DFT results

Within r2SCAN+rVV10 with HSE06 band edges, a bcc Nb(100)/cubic PbS(100) stack (remark: this method failed a lab check: a barrier's change between two metals on one substrate) is found to have a Φ_Bp of 0.356 eV.
Within r2SCAN with HSE06 band edges, BaIr on amorphous HfO2 (remark: a learned potential made the glass; doubtful) is found to have a Φ_Bp of 4.61 eV.